Crystal  Symmetry  Case  Functional  Remark  Change in unrelaxed cleavage energy per Re atom with respect to the pristine crystal [eV]  Ideal cleavage strength (rigid separation) [GPa]  Relative change in maximum cleavage stress compared with the pristine crystal [%]
Cu  Fm-3m  cleavage through a sheet of Re on Cu sites in the (111) plane, 4.52 Re per nm² or 1 per 4 primitive cells of the plane, neutral cell, cut between atomic planes 2.06 Å apart  DFT (r2SCAN)  not checked against measurements  0.40  25.1  12.9